{"formula": "Rh6ZnAgGa4", "sg": "I4/mmm", "xc": "BEEF-vdW", "average DOS within approximately ±0.4 eV of the Fermi level [states/eV per atom]": 0.374, "energy relative to the composition-weighted average of Rh3ZnGa2 and Rh3AgGa2 in their P4/mmm forms [meV atom⁻¹]": 14.67}
{"formula": "NbAu", "sg": "P4/mmm", "xc": "DFT (PBEsol)", "average DOS within approximately ±0.4 eV of the Fermi level [states/eV per atom]": 0.867}